DFT results

Sr2MgO2I2 (space group #12), (001) in-plane biaxial strain of -1% | HSE06 hybrid DFT | theoretical lowest direct bandgap 4.506 eV | elastic strain energy 1.479 meV/atom | mean in-plane stress σ∥ (positive = tensile) -0.918 GPa
Pb2CdBr6 (space group #162), uniaxial [11-20] strain of -1.5% | rev-vdW-DF2 | theoretical lowest direct bandgap 2.721 eV
Sr6TeS4Se (space group C2/m), at 1.5 GPa | Hartree-Fock | theoretical lowest direct bandgap 9.044 eV
BaCdH4F8 (space group #22) | DD-PBE0 | theoretical lowest direct bandgap 11.25 eV
KPH (space group #1), uniaxial [100] strain of +3% | TASK | theoretical lowest direct bandgap 3.916 eV
C10H8BrN3O2 (space group #11), (001) in-plane biaxial strain of +2% | EV93 | theoretical lowest direct bandgap 2.563 eV
Mg2As2O7 (space group C2/m), on the lattice of Mg2Ta2O7 | HSE06 hybrid DFT | theoretical lowest direct bandgap 4.303 eV | median photon energy hν for optical transitions 11.44 eV
In4Hf2SiO12 (space group P1) | r2SCAN meta-GGA | theoretical lowest direct bandgap 3.110 eV